{"formula": "InMnO3", "sg": "P63/mmc", "case": "Sn_Mn defect, dopant: Sn, 25%", "xc": "r2SCAN", "remark": "not the ground state; doubtful", "density of states within about 0.4 eV of the Fermi level [states/eV per atom]": 0.105, "spin polarisation near the Fermi level [%]": 73.26}
{"formula": "CoNiPt6Si8", "sg": "Cm", "xc": "r2SCAN", "density of states within about 0.4 eV of the Fermi level [states/eV per atom]": 0.237}
{"formula": "N3NbTiZr", "sg": "Imm2", "case": "V_Nb^{0} defect, 30-site supercell", "xc": "r2SCAN", "density of states within about 0.4 eV of the Fermi level [states/eV per atom]": 0.337}
{"formula": "AsAuCu2S4", "sg": "P-42m", "case": "Mg_Au defect, 1 out of 4", "xc": "PBE", "remark": "doubtful: the average over energy may be far from the value at the Fermi level itself, and can even change the other way", "density of states within about 0.4 eV of the Fermi level [states/eV per atom]": 0.452}
{"formula": "HfTiN", "sg": "Cmmm", "case": "neutral N vacancy (next to 2 Hf and 4 Ti), 24-atom cell", "xc": "PBEsol", "density of states within about 0.4 eV of the Fermi level [states/eV per atom]": 0.576}
{"formula": "PtSn4", "sg": "Ccce", "xc": "PBE", "density of states within about 0.4 eV of the Fermi level [states/eV per atom]": 0.376}
{"formula": "ordered SnS1.25Te0.25Se0.5", "sg": "Cm", "case": "Se_S^{0} defect (site 3 of 4), 24-site supercell", "xc": "PBEsol", "density of states within about 0.4 eV of the Fermi level [states/eV per atom]": 0.193}
{"formula": "ordered W0.5Mo0.5Si2", "sg": "P4/mmm", "case": "Nb_W defect, 1 out of 4", "xc": "PBE", "density of states within about 0.4 eV of the Fermi level [states/eV per atom]": 0.188}
{"formula": "AuCuNi2Sn4", "sg": "P2/m", "case": "Co_Ni defect (next to 2 Cu and 6 Sn), 1 out of 8", "xc": "PBE", "density of states within about 0.4 eV of the Fermi level [states/eV per atom]": 0.455}
{"formula": "Ru3TaTi2", "sg": "P4/mmm", "case": "Ta_Ti^{0} defect, 24-site supercell", "xc": "PBE", "density of states within about 0.4 eV of the Fermi level [states/eV per atom]": 0.625}
{"formula": "Co6GeSi5Zr", "sg": "P6mm", "xc": "WC", "remark": "doubtful: the average over energy may be far from the value at the Fermi level itself, and can even change the other way", "density of states within about 0.4 eV of the Fermi level [states/eV per atom]": 0.649}
{"formula": "FeLiP", "sg": "P4/nmm", "case": "V_P^{0} defect, 24-site supercell", "xc": "PBEsol", "density of states within about 0.4 eV of the Fermi level [states/eV per atom]": 0.541, "spin polarisation near the Fermi level [%]": -29.16, "net spin moment of the cell [μB]": 5.741, "largest spin moment on one atom [μB]": 1.587}
{"formula": "AuCu4Y", "sg": "F-43m", "case": "Sc_Y defect, 1 out of 4", "xc": "PBE", "density of states within about 0.4 eV of the Fermi level [states/eV per atom]": 0.493}
{"formula": "hexagonal B2V", "case": "C_B defect, 1 out of 16", "xc": "LAK", "density of states within about 0.4 eV of the Fermi level [states/eV per atom]": 0.420}
{"formula": "ordered Hf0.5Ti0.5Se2", "sg": "P-3m1", "case": "Bi_Se defect (next to 3 Ti), 1 out of 16", "xc": "r2SCAN+rVV10", "remark": "doubtful: the average over energy may be far from the value at the Fermi level itself, and can even change the other way", "density of states within about 0.4 eV of the Fermi level [states/eV per atom]": 0.276}
{"formula": "ordered Al0.25Ga0.75", "sg": "Pm-3m", "xc": "rVV10", "density of states within about 0.4 eV of the Fermi level [states/eV per atom]": 0.396}